Computed values

At the DFT-PBEsol level, the O vacancy diffusing along the (210) twin boundary of m-HfO₂ (defect charge +2) (remark: the same calculation in r2SCAN missed its lab check; no finite-size charge correction; the two grains differ in potential) shows a migration energy along [001] of 0.95 eV, a migration energy in the plane, orthogonal to [001] of 1.64 eV and a lowest activation energy for migration along the boundary minus that in the bulk of 0.18 eV.
According to DFT-r2SCAN, sulfur-doped germanium (Fd-3m) with a substitutional dopant concentration of 3.4×10²⁰ cm⁻³ (0.781 at.%) (neutral dopant in a -43m configuration, repeated periodically, cell clamped at the dopant-free r2SCAN lattice) (remark: not checked against measurements) has an average bond length around S of 2.537 Å, a S displacement from the substitutional site of 0.00 Å and a mean undoped-host bond length at the substitution site of 2.458 Å.
At the HSE06 on r2SCAN+rVV10 geometries level, a vacuum-separated Hf₀.₅Zr₀.₅O₂ (001) slab containing 6 cation planes and constructed from the non-centrosymmetric orthorhombic structure (space group Pca2_1) (polar along c, alternating Hf/Zr cation planes, 26 Å² surface cell with 1 HCl added per face, faces named after the polarization direction as cut) (remark: not checked against measurements; the film left that phase as it relaxed, and what it became depends on the search) shows a surface excess energy per unit area relative to the parent crystal and gaseous HCl at 0 K, averaged over both sides of 0.235 J/m2 and a relative energy ΔE taking the bulk m-phase (P21/c) and isolated HCl at 0 K as zero of 131.9 meV per cation.
At the DFT-r2SCAN level, N on C's site next to O on C's site in 4H-SiC (P63mc) (4H polytype, charge -1, C1 symmetry, local vibrational mode: the highest of 2, an asymmetric Si-O-Si stretch) shows a fraction of the mode's kinetic energy localized on the defect's O atom of 0.59, a squared amplitude of the normalized mass-weighted eigenvector on a C atom close to the defect of 0.21, a fraction of the mode's kinetic energy on a Si atom 1.65 Å from the defect's O atom of 0.10, a fraction of the mode's kinetic energy on a Si atom 1.66 Å from the defect's O atom of 0.04 and an inclination to the c axis of the motion of the oxygen atom in the defect of 55 degrees.
At the DFT-HSE06 level, a complex of an oxygen atom occupying a nitrogen lattice site and the gallium vacancy in wurtzite gallium nitride (total spin moment of 2 μB in the 0 charge state and 1 μB in the -1 charge state) (remark: the spin is unsure) shows a configuration coordinate displacement ΔQ for the 0/-1 transition of 1.72 amu^½ Å and a ΔR_max between charge states 0 and -1 of 0.12 Å.
According to HSE06 on r2SCAN geometries, hexagonal SiC (4H, P6₃mc) containing 7.6×10²⁰ Mg atoms/cm³ in place of 1.56% of the C atoms (periodic array of neutral dopants, hexagonal site beside 4 Si, at the undoped r2SCAN lattice, site symmetry m, no SOC) (remark: not checked against measurements; another form is close in energy, and other methods may prefer it) has a magnesium character of the conduction band edge of 1.0 % and a conduction-band-edge spin splitting ΔEc (minority − majority) of 0.052 eV.
According to optB88-vdW//rev-vdW-DF2, OOH adsorbed on Ru(0001) precovered with 1.9 chd per nm² (1.59 nm² cell, chd: 1,3-cyclohexadiene) (remark: the same calculation in rev-vdW-DF2 missed its lab check on clean surfaces; an adsorbed state may be short-lived) has a formation energy referenced to gas-phase H₂O and H₂ of 2.64 eV.
According to DFT-r2SCAN, the 14 non-hydroxyl O atoms (those within 4 Å of the defect) at interstitial H (charge +1; as a hydroxyl; nearest metals Ga at 2.3 Å, Zn at 2.6 Å, Zn at 2.6 Å, Ga at 3.0 Å and Zn at 3.3 Å) in a-Ga-Zn-O (cation ratio Ga:Zn = 2:1) (remark: not checked against measurements; a learned potential made the glass; without the cell's charged background, about 0.2 eV higher per unit of positive charge) has a mean O 1s ΔBE (initial state, same atoms, defective minus defect-free) of 0.04 eV.
At the CCSD(T)//ωB97X-D3(BJ) level, the gas-phase formation of RhH₃ and AlH₂Cl from RhH₂Cl and AlH₃ via ligand exchange (remark: not checked against measurements) shows a 298 K reaction enthalpy of -132.3 kJ/mol.
At the DFT-HSE06 level, a potassium atom occupying a gallium lattice site in monoclinic gallium oxide (charge -1, spin 1/2, on the Ga site with 6 O at a mean 2.00 Å, about C1 symmetry, nucleus: Ga with 6 O at 1.94 to 2.08 Å, 4.13 Å from the atom with the most spin) (remark: this charge is never the stable one; the isotropic part lacks core polarization) shows a principal value of A(⁶⁹Ga) closest to zero of -9.27 MHz, a ⁶⁹Ga A-tensor eigenvalue of intermediate magnitude of -12.3 MHz and a ⁶⁹Ga principal hyperfine coupling constant (largest in magnitude) of -12.6 MHz.
According to DFT-r2SCAN, a Ga atom (bonded to 4 O; 3.81 Å from the defect) at an O vacancy (charge +2; the missing O was bonded to 1 Ga and 2 Zn; nearest metals Zn at 2.1 Å, Zn at 2.1 Å, Ga at 2.5 Å, Zn at 2.9 Å and Zn at 3.3 Å) in amorphous Ga-Zn oxide (Ga:Zn = 1:2) (remark: such values missed their lab check; a learned potential made the glass; includes a lasting rearrangement of the glass) has a C_Q(⁷¹Ga) of 10.8 MHz and an electric-field-gradient (EFG) asymmetry η of 0.53.
According to DFT-r2SCAN, an O atom (bonded to 2 In and 2 Ga; 2.78 Å from the defect) at an O vacancy (charge +2; the missing O was bonded to 2 In and 2 Ga; nearest metals In at 2.2 Å, Ga at 2.3 Å, Ga at 2.4 Å, In at 2.7 Å and Ga at 3.3 Å) in non-crystalline InGaZnO₄ (remark: such values missed their lab check; a learned potential made the glass) has a ¹⁷O quadrupolar coupling constant C_Q of -3.33 MHz and an electric-field-gradient (EFG) asymmetry η of 0.64.